compound; case; functional; remark; result
amorphous Si40C44H60 (SiC:H, [H] = 42 at.%); reaction Si-H + HBr → Si-Br + H2 of one molecule with one Si-H bond, at one 1.5 Å bond picked for a low transition state, with the attacked Si bonded to 1 H and 3 C, and the leaving H to 1 Si, at the transition state; r2SCAN+rVV10; the glass is a bond-switching model; "Bader charge on the attacked Si atom 2.56 e; net Bader charge on the departing H -0.06 e; Bader charge of the bromine from the molecule -0.69 e; Bader charge of the transferred hydrogen 0.02 e"
silicon-rich hydrogenated amorphous silicon nitride (SiN:H) with 13% H (modelled as Si52N56H16); reaction Si-H + HBr → Si-Br + H2 of one molecule with one Si-H bond, at one 1.48 Å bond picked for a low transition state, with the attacked Si bonded to 1 H and 3 N, and the leaving H to 1 Si, before the molecule comes; r2SCAN+rVV10; the glass is a bond-switching model; "Bader charge on the attacked Si atom 2.98 e; net Bader charge on the departing H -0.67 e"
La2Si2O7 in the amorphous state; reaction Si-O + HBr → Si-Br + H-O of one molecule with one Si-O bond, bare site, d(Si–O) = 1.7 Å at one site picked for a low product energy, attacked Si coordination 4 O, leaving O coordination 2 Si, ∠ to bond 140°; r2SCAN+rVV10; a learned potential made the glass; "Bader charge on the attacked Si atom 3.20 e; net Bader charge on the departing O -1.65 e"
organosilicate glass (SiCOH) with CH3/Si = 1 (Si22C22O33H66 model); reaction Si-CH3 + HBr → Si-Br + CH4 of one molecule with one Si-CH3 bond, unreacted molecule next to one representative bond, d(Si–C) = 1.84 Å, attacked Si bound to 3 O + 1 C, leaving C to 3 H + 1 Si, angles to the bond at C = 109°, 112°, 112°; r2SCAN+rVV10; the glass is a bond-switching model; "Bader charge on the attacked Si atom 3.15 e; net Bader charge on the departing C -0.76 e; Bader charge of the bromine from the molecule -0.29 e; Bader charge of the transferred hydrogen 0.26 e"
CaMgSi2O6 in the amorphous state; reaction Si-O + NH3 → Si-NH2 + H-O of one molecule with one Si-O bond, at one 1.65 Å bond picked for a low product, with the attacked Si bonded to 4 O, and the leaving O to 1 Si and 2 Mg at angles of 113° and 125° to the bond, before the molecule comes; r2SCAN+rVV10; a learned potential made the glass; "Bader charge on the attacked Si atom 3.22 e; net Bader charge on the departing O -1.64 e"
a-Si:H (10% H, H12Si108 cell); reaction Si-H + HCl → Si-Cl + H2 of one molecule with one Si-H bond, at one 1.5 Å bond picked for a low product, with the attacked Si bonded to 1 H and 3 Si, and the leaving H to 1 Si, with the molecule beside it, before it reacts; r2SCAN+rVV10; a learned potential made the glass; "Bader charge on the attacked Si atom 0.73 e; net Bader charge on the departing H -0.62 e; Bader charge of the chlorine from the molecule -0.34 e; Bader charge of the transferred hydrogen 0.28 e"
SiO2 (amorphous, low density); reaction Si-O + NH3 → Si-NH2 + H-O of one molecule with one Si-O bond, local environment of one typical 1.63 Å bond before the molecule approaches: 4 O around the attacked Si, 2 Si around the departing O, with a 136° bond angle at the latter; r2SCAN+rVV10; the glass is a bond-switching model; "Bader charge on the attacked Si atom 3.26 e; net Bader charge on the departing O -1.63 e"
amorphous SiO2 (OH/Si = 1/6, modeled as Si36O75H6); reaction Si-OH + HBr → Si-Br + H2O of one molecule with one Si-OH bond, at one 1.62 Å bond picked for a low product, with the attacked Si bonded to 4 O, and the leaving O to 1 H and 1 Si at an angle of 118° to the bond, before the molecule comes; r2SCAN+rVV10; the glass is a bond-switching model; "Bader charge on the attacked Si atom 3.25 e; net Bader charge on the departing O -1.46 e"